Calculated properties

- In-Ga-Zn oxide (amorphous, 1:1:4 metal atomic ratio), Ga atom (bonded to 4 O; 3.30 Å from the defect) at an O vacancy holding one H (charge -1; as H on metal; the missing O was bonded to 1 Ga and 2 Zn; nearest metals Zn at 1.6 Å, Zn at 1.7 Å, Zn at 2.1 Å, Zn at 2.2 Å and Zn at 3.3 Å): r2SCAN meta-GGA (remark: not checked against measurements; a learned potential made the glass; it may ionize in a larger cell; metals trap two of the electrons, and in HSE06 such forms are almost never as stable as charge +1; includes a lasting rearrangement of the glass; without the cell's charged background, about 0.2 eV higher per unit of positive charge; with the core hole its sign may differ) initial-state Ga 1s core-level binding energy shift relative to the Ga average in the defect-free film -0.06 eV, initial-state contribution to the Ga 1s binding energy shift, referenced to the same atom with no defect present 0.00 eV
- reaction chd* → cyclo[CH2CHCHCHCHCH]* + H* on Si-terminated tetragonal WSi2(112), chd: 1,3-cyclohexadiene: rev-vdW-DF2 r(C···H) of the scissile bond in the transition structure 1.44 Å, imaginary frequency of the transition state (magnitude, rigid slab) 945 cm⁻¹, Bader charge on the adsorbate in the transition state (net) -0.66 e, zero-point energy contribution to the forward activation barrier -0.19 eV
- alpha-quartz silicon dioxide (space group #154), Mg substitutional on Si next to an interstitial H atom, charge -1, atom: Mg with 4 O at 1.84 to 2.07 Å, part of the defect: PBEsol ΔSCF on r²SCAN geometries (remark: such values missed their lab check, which had only other elements; the frozen core may make Mg's shifts 10 to 20% too large) ΔE$_B$(Mg 2p) relative to Mg_Si (q = -2) 1.77 eV
- W(110) with 3.5 Br per nm² on its terrace, etch step *WBr3 + *Br → WBr4(g) (the W is an adatom, and takes Br from the terrace), 1.13 nm² cell: rev-vdW-DF2//r²SCAN+rVV10 (remark: not checked against measurements; its electronic state is in doubt; the initial surface has a lower form; the products lie above the transition state; the saddle covers only part of the step; the saddle may be that of another motion) E$_a$ 0.11 eV
- amorphous InGaZnO4 (cooled at 3 K/ps), In atom (with a share of the trapped electrons; neighbours O at 2.06, 2.11, 2.14 and 2.25 Å; nearest metal Ga at 2.77 Å; 1.98 Å from the defect) at an O vacancy (charge 0; the missing O was bonded to 2 In, 1 Ga and 1 Zn; nearest metals Ga at 1.5 Å, Zn at 1.8 Å, In at 2.0 Å, In at 2.5 Å and Zn at 3.3 Å): HSE06 ΔSCF on r²SCAN geometries (remark: not checked against measurements; a learned potential made the glass) In 3d binding energy relative to the average for indium in the defect-free film -0.17 eV
- YNi$_2$Ge$_2$ (space group #139): TASK (remark: not checked against measurements) spin-summed Fermi surface area 27.0 Å⁻², average Fermi velocity 5.83 ×10⁵ m/s, g(E$_F$), electronic density of states per atom at the Fermi level 0.552 states/(eV atom)
- vacancy-compensated Ca-doped Pca2₁ Hf$_{0.5}$Zr$_{0.5}$O$_2$, Ca on 3.12% of cation sites and vacancies on 1.56% of O sites, ε$_{biax}$ = +2%, (111) film, one Zr$_{16}$Hf$_{15}$CaO$_{63}$ SQS, monodomain, axes: 1 long, 3 along P (P = 0 in fluorite): DFT (PBEsol) (remark: not checked against measurements) piezoelectric coefficient e$_{33}$ -1.14 C/m2, piezoelectric coefficient e$_{31}$ -1.79 C/m2, piezoelectric coefficient e$_{32}$ -1.65 C/m2, piezoelectric coefficient e$_{15}$ -0.31 C/m2, piezoelectric coefficient e$_{24}$ 0.75 C/m2
- hydroxylated ($\bar{1}$11) face of monoclinic-phase HfO$_2$ bearing 2.3 terminal and 2.3 bridging OH groups per square nanometer, Si atom (bonded to H and 3 C) of intact adsorbed SiHMe3, adsorbed at an areal density of 0.76/nm²: HSE06 ΔSCF on r²SCAN+rVV10 geometries (remark: its lab check passed, but had no case like this) binding energy E$_b$ of the silicon 2p3/2 level with respect to the vacuum level of the surface without adsorbates (calibrated to one measured line) 105.83 eV